* thortveitite-type In2Si2O7: DD-r2SCANH with spin-orbit coupling difference between the lowest direct and fundamental band gaps (E_dir − Eg) in DD-r2SCANH 0.12 eV
* triclinic MnFe4Ga (P-1, no. 2), (12-2) surface plane: r2SCAN vacuum work function 4.56 eV
* orthorhombic LaRhS3 (Pnma, no. 62): r2SCAN+rVV10 bulk elastic modulus 104 GPa
* orthorhombic K3OCl (Pnma, no. 62), (010) surface plane: r2SCAN+rVV10 surface energy 0.32 J m⁻²